According to ωB97M-V//r2SCAN+rVV10, the reaction C2H5O* + H2O → EtOH + OH* at a full inhibitor layer of ethanol (bound by EtOH + OH* → C2H5O* + H2O; 3.4 per nm²) on W native oxide, modeled as a-WO3 with 4.1 OH/nm² (surface cell area 1.46 nm²) (remark: r2SCAN+rVV10 missed its lab check on layers' densities and losses; a lower path may exist; one patch of a glass that a learned potential made) has an activation barrier (from the adsorbed state) of 1.58 eV and a transition-state energy (relative to the separated reactants) of 1.06 eV.
According to ωB97M-V//r2SCAN+rVV10, the reaction Si3H8 → SiH(SiH3)2* + H* (opening one of the surface's Si-Ge bonds) on H-terminated Si0.5Ge0.5(100)-(2×1) (one H per dimer atom) (surface cell area 1.22 nm²) (remark: r2SCAN+rVV10 missed its lab check on barriers; one random arrangement of the alloy) has an activation barrier (from the adsorbed state) of 2.23 eV and a transition-state energy (relative to the separated reactants) of 1.60 eV.
According to optB88-vdW//r2SCAN+rVV10, the reaction Cl* + MoO2Cl2 → MoO2Cl3* (bound by one of its O in the place of that Cl) on chlorinated monoclinic HfO2(-111), with 2.3 terminal Cl and 6.9 bridging Cl per nm² (1.31 nm² cell) (remark: r2SCAN+rVV10 missed its lab check on barriers; includes the strain of a crowded layer) has an activation barrier (from the adsorbed state) of 0.66 eV and a transition-state energy (relative to the separated reactants) of 0.14 eV.
At the HSE06-D3(BJ)//r2SCAN+rVV10 level, the reaction RuCp2 → Ru(C5H5)* + C5H5* (opening one of the surface's Si-O bonds; RuCp2 = bis(cyclopentadienyl)ruthenium) on Si-CH3-terminated amorphous SiO2 (4.1 groups per nm²) (surface cell area 1.45 nm²) (remark: r2SCAN+rVV10 missed its lab check on barriers; may include the release of crowding strain; one patch of a glass that a learned potential made; the saddle may be that of another motion; the slab may have a lower form) shows an activation barrier (from the adsorbed state) of 4.63 eV and a transition-state energy (relative to the separated reactants) of 4.01 eV.
At the RPBE//r2SCAN+rVV10 level, the reaction Rh(acac)3 → C15H20O6Rh* + H* (by C-H scission; Rh(acac)3 = tris(acetylacetonato)rhodium) on clean (0001) facet of Ru (surface cell area 1.57 nm²) (remark: r2SCAN+rVV10 missed its lab check on barriers; crowded by its periodic images; the adsorbed molecule has a nearly broken bond) shows an activation barrier (from the adsorbed state) of 0.35 eV.
At the r2SCAN+rVV10 level, the reaction Si-H* + HfCp(NMe2)3 → Si-NMe2* + HfH(C5H5)(NMe2)2 (HfCp(NMe2)3 = (cyclopentadienyl)tris(dimethylamido)hafnium) on Si-H/NH-terminated β-Si3N4(0001) (6.0 and 6.0 nm⁻², respectively) (surface cell area 1.50 nm²) (remark: this method missed its lab check on barriers) shows an activation barrier (from the adsorbed state) of 1.67 eV and a transition-state energy (relative to the separated reactants) of 0.90 eV.
At the r2SCAN+rVV10 level, the reaction Hf(NEtMe)4 → C12H31HfN4* + H* (by C-H scission; Hf(NEtMe)4 = tetrakis(ethylmethylamido)hafnium) on pristine W-terminated WC(0001) surface (surface cell area 0.88 nm²) (remark: this method missed its lab check on barriers; a lower, reacted state exists; crowded by its periodic images) shows an activation barrier (from the adsorbed state) of 0.41 eV.
At the rev-vdW-DF2//r2SCAN+rVV10 level, the reaction Si-H* + GeCl4 → Si-Cl* + GeHCl3 on Si(110), with one H on each top Si atom (1.25 nm² cell) (remark: r2SCAN+rVV10 missed its lab check on barriers) shows an activation barrier (from the adsorbed state) of 1.61 eV and a transition-state energy (relative to the separated reactants) of 1.30 eV.